DFT results

Crystal	Theory	Remark	Result
N_S point defect in suspended monolayer GaS	r2SCAN+rVV10	a lower bound, as the guest's own compounds aren't counted; not checked against measurements	formation energy of the neutral defect under Ga-rich conditions, with μ_N referenced to N2 gas 0.80 eV; formation energy of the neutral defect under S-rich conditions, with μ_N referenced to N2 gas 2.26 eV
vacancy–substitutional complex V_S–Ti_Mo in a freestanding 2H-MoS2 sheet	rev-vdW-DF2	not checked against measurements	formation energy when neutral (from hcp Ti, bcc Mo and α-S) 2.36 eV
C-doped puckered SnS monolayer, C on the S sublattice, free-standing	r2SCAN+rVV10	a lower bound, as the guest's own compounds aren't counted; not checked against measurements	formation energy of the neutral defect under Sn-rich conditions, with C from graphite 3.90 eV; formation energy of the neutral defect under S-rich conditions, with C from graphite 4.67 eV
W-substitutional Nb in freestanding ML 2H-WS2	rev-vdW-DF2	a lower bound, as the guest's own compounds aren't counted; not checked against measurements	E_f (q = 0, W-rich, μ_Nb = μ(bcc Nb)) -0.48 eV; E_f (q = 0, S-rich, μ_Nb = μ(bcc Nb)) -2.97 eV
substitutional F on the Se site in freestanding 1T-ZrSe2 monolayer	HSE06 hybrid DFT	depends on the cell's size; a lower bound, as the guest's own compounds aren't counted; not checked against measurements	formation energy of the neutral defect under Zr-rich conditions, with μ_F referenced to F2 gas -4.53 eV; formation energy of the neutral defect under Se-rich conditions, with μ_F referenced to F2 gas -2.18 eV
Sn_B–V_N complex in free-standing monolayer h-BN	rev-vdW-DF2	depends on the cell's size; a lower bound, as the guest's own compounds aren't counted; not checked against measurements	formation energy of the neutral defect (B-rich, Sn from α-Sn) 5.68 eV; formation energy of the neutral defect (N-rich, Sn from α-Sn) 5.68 eV
substitutional Ni on the Pt site in freestanding 1T-PtSe2 monolayer	rev-vdW-DF2	a lower bound, as the guest's own compounds aren't counted; not checked against measurements	defect formation energy in the neutral charge state, Pt-rich limit, bulk fcc Ni as the Ni reservoir 0.49 eV; defect formation energy in the neutral charge state, Se-rich limit, bulk fcc Ni as the Ni reservoir -0.38 eV
P_Te point defect in suspended monolayer GaTe	HSE06 hybrid DFT	not checked against measurements	formation energy when neutral (from black P and solid Te) 1.30 eV
Sn adatom on free-standing monolayer 2H-MoSe2	rev-vdW-DF2	not checked against measurements	formation energy in the 0 charge state from α-Sn 2.17 eV
Ge on In's site beside a vacancy of Se in free-standing monolayer InSe	r2SCAN+rVV10	not checked against measurements	formation energy when neutral (from diamond-structure Ge, solid In and solid Se) 3.55 eV
Te-substitutional Sb in freestanding ML 2H-MoTe2	rev-vdW-DF2	not checked against measurements	formation energy in the 0 charge state from solid Sb and solid Te 1.24 eV
Hf on Se's site in free-standing monolayer 2H-WSe2	rev-vdW-DF2	a lower bound, as the guest's own compounds aren't counted; not checked against measurements	uncharged-defect formation energy (W-rich, μ_Hf from bulk hcp Hf) 2.15 eV; uncharged-defect formation energy (Se-rich, μ_Hf from bulk hcp Hf) 2.89 eV
Te on S's site in free-standing monolayer 1T-ZrS2	rev-vdW-DF2	not checked against measurements	charge-neutral formation energy, solid Te and α-S references 1.17 eV
an adatom of Bi on free-standing monolayer GaSe	HSE06 hybrid DFT	not checked against measurements	neutral defect formation energy relative to bulk Bi 2.26 eV
O on Se's site in free-standing monolayer PdSe2 (pentagonal)	r2SCAN+rVV10	a lower bound, as the guest's own compounds aren't counted; not checked against measurements	formation energy of the neutral defect under Se-rich conditions, with μ_O referenced to O2 gas 0.02 eV; formation energy of the neutral defect under Pd-rich conditions, with μ_O referenced to O2 gas -0.23 eV
free-standing ML TiS3 with O incorporated on an interior S lattice site	HSE06 hybrid DFT	a lower bound, as the guest's own compounds aren't counted; not checked against measurements	formation energy of the neutral defect under Ti-rich conditions, with μ_O referenced to O2 gas -2.92 eV; formation energy of the neutral defect under S-rich conditions, with μ_O referenced to O2 gas -1.42 eV
substitutional Cl on the S site in freestanding 1T-HfS2 monolayer	rev-vdW-DF2	depends on the cell's size; a lower bound, as the guest's own compounds aren't counted; not checked against measurements	formation energy of the neutral defect under Hf-rich conditions, with μ_Cl referenced to Cl2 gas -2.70 eV; formation energy of the neutral defect under S-rich conditions, with μ_Cl referenced to Cl2 gas -0.35 eV
substitutional Al on the S site in freestanding 1T-SnS2 monolayer	HSE06 hybrid DFT	the same atoms are lower as another defect; a lower bound, as the guest's own compounds aren't counted; not checked against measurements	defect formation energy in the neutral charge state, Sn-rich limit, bulk fcc Al as the Al reservoir 2.51 eV; defect formation energy in the neutral charge state, S-rich limit, bulk fcc Al as the Al reservoir 3.19 eV
N_Cl in freestanding 1L ZrNCl (β phase)	rev-vdW-DF2	not checked against measurements	formation energy when neutral (from N2 gas and Cl2 gas) 4.55 eV
O at the S site of a free-standing 2H-phase Janus WSSe monolayer	HSE06 hybrid DFT	not checked against measurements	zero-charge formation energy from gaseous O2 and α-S -0.92 eV